Compound	Method	Result
monoclinic HfSe3(001) on top of rhombohedral Bi2Te2Se(0001)	r²SCAN+rVV10 with HSE06 band edges	VBO (film − the substrate) -0.311 eV; CBO (film − the substrate) 0.219 eV
cubic TiPtGe(110) on top of tetragonal CuGaS2(110)	r²SCAN+rVV10 with HSE06 band edges	VBO (film − the substrate) 0.480 eV; CBO (film − the substrate) -0.199 eV
R-3m CuInO2(01-12) on Fm-3m GeTe(110)	r²SCAN+rVV10 with HSE06 band edges	VBO (film − the substrate) -1.53 eV; CBO (film − the substrate) -0.122 eV
InSe(0001) (P63/mmc) on top of cubic BaZrO3(100)	r²SCAN+rVV10 with HSE06 band edges	VBO (film − the substrate) 0.629 eV; CBO (film − the substrate) -2.93 eV
hexagonal Na3Sb(0001) on top of trigonal La2O3(0001)	r²SCAN+rVV10 with HSE06 band edges	VBO (film − the substrate) 3.00 eV; CBO (film − the substrate) -1.39 eV
cubic NaF(100) on top of orthorhombic CsCuO(100)	r²SCAN+rVV10 with HSE06 band edges	VBO (film − the substrate) -4.87 eV; CBO (film − the substrate) 1.78 eV
trigonal Ge2Sb2Te5(0001) on top of cubic SrS(100)	r²SCAN+rVV10 with HSE06 band edges	VBO (film − the substrate) 0.839 eV; CBO (film − the substrate) -2.24 eV
P63mc BeO(11-20) on P-62m CaAgAs(10-10)	r²SCAN+rVV10 with HSE06 band edges	VBO (film − the substrate) -5.43 eV